Computed values

Calculations on the point defect Er_{Hf} in ordered Hf0.5Zr0.5O2 (Cmmm, #65) with DD-RSH-CAM (remark: a lower state may be missing; the carriers may be the host's own; a charge may not be stable; this method missed its lab check; 4f levels left out) yield a (0/+) defect level above the top of the valence band of 1.02 eV.